DFT results

Mg3Ga2Se6 (#5), carriers: electrons | HSE06 with spin-orbit coupling where it matters, over all directions | average electron effective mass: 0.21 m_0
SrGa2As2O7 (#155) | HSE06 with spin-orbit coupling where it matters, over all directions | average electron effective mass: 1.67 m_0
CuPt-ordered Ga2AsP (R3m) | HSE06 with spin-orbit coupling where it matters, over all directions | average electron effective mass: 0.24 m_0